Simulation summary

Y2SSe2 [P-6m2], neutral point defect Se_S, (0001) biaxial strain ε = -1% (indexed on the ordered crystal's axes), 35 atoms per cell, elemental reference states by PBE (remark: doubtful: it includes the strain energy of another functional's geometry) => formation energy 1.01 eV
Ba2SrP2O8 [R-3m], neutral point defect Sr_Ba, relative to the pure elements, supercell of 26 atoms by WC => formation energy 0.07 eV
TiPN3 [Amm2], neutral point defect V_P, relative to the pure elements, supercell of 30 atoms by MACE-MPA-0 (machine-learned potential) => formation energy 3.74 eV
In2AlGaS6 [R3], neutral Li interstitial, 30-atom cell, from the pure elements by PBEsol (remark: doubtful) => formation energy -0.91 eV
tungsten telluride, neutral point defect V_W in a sheet, 36-atom host supercell, Te-rich regime by PBE => formation energy 3.09 eV
titanium aluminide [P-6m2], neutral point defect V_Al, 36-atom host supercell, Ti-rich regime by PBE => formation energy 1.89 eV
In2ScAlO4 [P-3m1], neutral point defect In_Sc, relative to the pure elements, supercell of 32 atoms by r2SCAN => formation energy 5.48 eV
Hf3InN4 [Pm-3m], neutral Hf vacancy, 32-atom cell, from the pure elements by WC (remark: doubtful: it includes the strain energy of another functional's geometry) => formation energy 2.34 eV
MnFeCoNi5 [P4/mmm], neutral point defect V_Co, relative to the pure elements, supercell of 32 atoms by PBEsol => formation energy 1.96 eV
Ge5Si11 [Pm], neutral point defect V_Ge (site 4 of 5), 32-atom host supercell, Si-rich regime by PBEsol => formation energy 3.18 eV
Ta2WNb3C3N3 [P31m], neutral point defect N_i, relative to the pure elements, supercell of 36 atoms by PBEsol => formation energy 3.02 eV
Cu2NF [P-4m2], neutral point defect V_Cu, relative to the pure elements, supercell of 32 atoms by PBE+rVV10L (remark: doubtful: it includes the strain energy of another functional's geometry) => formation energy 1.30 eV